Computed values

Compound; Symmetry; Functional; Remark; Energy of mixing from CdZrO3 and CdTiO3 in the R32 structure [meV/atom]
Cd2ZrTiO6; R3; r²SCAN; doubtful: it includes the strain energy of another functional's geometry; -1.279